Simulation summary

When MgNi2Ga [P4/mmm, no. 123] is calculated with optB86b-vdW (remark: doubtful: it includes the strain energy of another functional's geometry), the energy relative to the Fm-3m order is 15.99 meV/atom.
When CdHfF6 [P4/mmm, no. 123] (P4/mmm order with 33% unlike pairs) is calculated with DFT-PBEsol, the energy relative to the Fm-3m order is 231.6 meV/atom.
When Pb2HfTiO6 [P4/mmm, no. 123] (P4/mmm order with 33% unlike pairs) is calculated with vdW-DF3-opt2 (remark: doubtful: it includes the strain energy of another functional's geometry), the energy relative to the Fm-3m order is 14.18 meV/atom.
We ran hybrid DFT (HSE06) on Ba2ScBiO6 [P4/mmm, no. 123] (P4/mmm order with 33% unlike pairs) (remark: doubtful: it includes the strain energy of another functional's geometry) and found that its energy relative to the Fm-3m order is 58.86 meV/atom.
We ran DFT-PBEsol on FeRh2In [P4/mmm] (P4/mmm order with 67% unlike pairs) and found that its energy relative to the Fm-3m order is 37.48 meV/atom.
We ran DFT-PBEsol on Ir2HgGa [P4/mmm, no. 123] (remark: doubtful: two programs disagree under PBEsol) and found that its energy relative to the Fm-3m order is -142.3 meV/atom.
When Cs2LiLuI6 [P4/mmm, no. 123] (P4/mmm order with 67% unlike pairs) is calculated with hybrid DFT (HSE06), the energy relative to the Fm-3m order is 28.32 meV/atom.
We ran RPA@r²SCAN on RhCoAl2 [P4/mmm, no. 123] (P4/mmm order with 33% unlike pairs) (remark: doubtful: it includes the strain energy of another functional's geometry) and found that its energy relative to the Fm-3m order is -37.74 meV/atom.
When Ba2YAuO6 [P4/mmm] (P4/mmm order with 67% unlike pairs) is calculated with DFT-PBEsol, the energy relative to the Fm-3m order is 85.68 meV/atom.
When Hf2Zr6ON [P4/mmm] (P4/mmm order with 67% unlike pairs) is calculated with rMS-RPBEl (remark: doubtful: it includes the strain energy of another functional's geometry), the energy relative to the Fm-3m order is 2.092 meV/atom.
We ran r²SCAN+D3(BJ) on Sr2TiRuO6 [P4/mmm] (P4/mmm order with 67% unlike pairs) (remark: doubtful: it includes the strain energy of another functional's geometry) and found that its energy relative to the Fm-3m order is 24.93 meV/atom.
We ran hybrid DFT (HSE06) on Cs2PbHgCl6 [P4/mmm, no. 123] (P4/mmm order with 67% unlike pairs) and found that its energy relative to the Fm-3m order is 4.850 meV/atom.